Computed values

Sc<sub>6</sub>AsS<sub>4</sub> [Cmcm] | r2SCAN | lowest ω<sub>opt</sub>(Γ) (< 0 if imaginary) -61.11 cm^-1
NaAgCdSeS [P3m1], +3% uniaxial strain along [1-100] | CHGNet 0.3.0 (machine-learned potential) | strain energy 0.418 meV/atom | uniaxial tensile stress (negative in compression) 0.277 GPa
CaAl<sub>2</sub>As<sub>2</sub> [R-3m], shear strain of +5.4% between the [1-100] and [11-20] directions | CAM-B3LYP | calculated E<sub>g</sub> (direct) 3.987 eV
CoHgF<sub>2</sub> [R-3m], ferromagnetic alignment | PBEsol | magnetic moment 0.7 μ_B/atom
cubic perovskite strontium ferrate(IV) [Pm-3m], (001) biaxial strain, ε = -1% | r2SCAN | volume per atom 11 A^3/atom
Hf<sub>4</sub>Co<sub>2</sub>NiPt [Pm] | r2SCAN | shortest center-to-vertex distance in the Ni coordination polyhedron 2.651 Å | maximum first-shell bond length around nickel 2.719 Å
Co<sub>2</sub>Al<sub>3</sub> [I4/mmm], external pressure of 4.5 GPa | PBEsol | a-axis length 2.908 Å | lattice parameter c 13.94 Å | mass density 5.602 g/cc | average nearest-neighbor distance 2.415 Å | shortest center-to-vertex distance in the Al coordination polyhedron 2.395 Å | volumetric change -2.647 %
MgCd<sub>2</sub>Zn<sub>3</sub>S<sub>6</sub> [P3m1], P3m1 ordering, 7% unlike pairs | PBEsol | volume per atom 22 A^3/atom
NbCo<sub>2</sub>Fe [P4/mmm] | HSE06 (remark: not the ground state) | magnetic moment 1.6 μ_B/atom
pyrite-type GeN<sub>2</sub> [Pa-3], (001) biaxial strain, ε = -0.5% | HSE06 | calculated E<sub>gap</sub> 3.9 eV
HgZn<sub>6</sub>Te<sub>7</sub> [R3m] | PBEsol | volume per atom 29 A^3/atom
Ga<sub>3</sub>Se<sub>2</sub>S [P3m1], (0001) biaxial strain, ε = -1.5% | r²SCAN+D3(BJ) | calculated E<sub>gap</sub> 1.7 eV
Ba<sub>2</sub>Sr<sub>4</sub>N<sub>3</sub>H<sub>3</sub> [C2/m], (010) biaxial strain, ε = +0.5% | r²SCAN+rVV10 | calculated E<sub>g</sub> (direct) 1.988 eV
KNiO<sub>6</sub>I [P312], -1.2% [0001] uniaxial strain | HSE06 | a-axis length 4.938 Å | lattice parameter c 6.046 Å | mass density 4.170 g/cc | average nearest-neighbor distance 1.959 Å | shortest center-to-vertex distance in the O coordination polyhedron 1.863 Å | maximum first-shell bond length around oxygen 1.870 Å
Ti<sub>2</sub>CoNiGe<sub>2</sub> [Pmc2<sub>1</sub>], keeping the Ti<sub>2</sub>CoIrGe<sub>2</sub> lattice | HSE06 | density of electronic states g(E) within roughly 0.4 eV on either side of the Fermi level 0.467 states/eV per atom
Ge<sub>2</sub>Si [P-62m] | r2SCAN | volume per atom 18 A^3/atom